Pd at the Mo(110)/TiN(111) coincidence interface with N-terminated TiN, on the highest-compression Mo site, 1 solute per 0.98 nm², 14:13 surface-cell ratio, 0.8° in-plane rotation, TiN under 0.2% and -2.7% strain / r2SCAN (remark: not checked against measurements; an idealized interface, with no sites tried inside the TiN) / E_seg relative to a substitutional site in bulk Mo (negative if bound): 0.53 eV
wurtzite beryllia (space group P6₃mc), interstitial Cr atom / r2SCAN (remark: may be far off, from a poor partition) / QTAIM charge of the Cr atom with the defect in the +4 charge state: 2.01 e / QTAIM charge of the Cr atom with the defect in the +3 charge state: 1.77 e / QTAIM charge of the Cr atom with the defect in the +2 charge state: 1.25 e / QTAIM charge of the Cr atom with the defect in the +1 charge state: 0.64 e / QTAIM charge of the Cr atom with the defect in the -2 charge state: -1.35 e / QTAIM charge of the Cr atom with the defect in the -3 charge state: -0.34 e
bare GaN(10-10) surface, ordered monolayer of the carboxylic acid C8H8O2 (R-COOH → RCOO* + H*, R = benzyl, H* on a surface anion), 2.43 molecules/nm², 2 per cell / optB88-vdW on rev-vdW-DF2 geometries (remark: not checked against measurements) / SAM formation energy per molecule vs the unfunctionalized surface and gas-phase precursor (negative if exothermic): -4.17 eV
step in which adsorbed CH₃N(CH)CH₂CH(CH₃)O and adsorbed O react to give adsorbed CH₃N(C)CH₂CH(CH₃)O and adsorbed OH on Ni(111) / harmonic transition-state theory on optB88-vdW//rev-vdW-DF2 (remark: the same calculation in rev-vdW-DF2 missed its lab check on barriers; only an estimate, as no saddle converged) / 200 °C forward rate constant per site at unit coverages, log10(k/s⁻¹): 7.4 / 300 °C forward rate constant per site at unit coverages, log10(k/s⁻¹): 8.5 / 400 °C forward rate constant per site at unit coverages, log10(k/s⁻¹): 9.3 / common logarithm of the rate constant of the back reaction in s⁻¹ per site, at 300 °C and unit coverages: 3.4